Compound  Symmetry  System  Theory  Calculated smallest direct gap [eV]
RbLaSSe  #160  same cell size and shape as CsLaSSe  hybrid DFT (HSE06)  3.586
Sr2OIBr  #46  -  r2SCANh  4.770
PbGeO4  #109  same cell size and shape as SnGeO4  DFT (PBEsol)  0.533
ScBS3  #167  -  B3LYP  3.299
YLu3S8  P1  -  hybrid DFT (HSE06)  3.068
ordered NaIn0.5Ga0.5Se2  #82  -  r2SCAN-L  1.936
CaMgTl2BrCl5  #1  P = 4 GPa  DD-r2SCANH  5.396
NaLiCdO2  C2/m  +1.5% biaxial strain in the (001) plane  evGW0@r2SCAN  2.722
HfTiN2O  #107  ε_biax = +0.8% in the (110) plane  mTASK  2.121
SrO2  Cmcm  +2.25% uniaxial strain along [001], other dimensions held  GW (G0W0@HSE06)  6.242
TiIrP  F-43m  at 2 GPa  HISS  2.764
ZnN6  P21/c  +1% biaxial strain in the (100) plane  HSE12s  5.491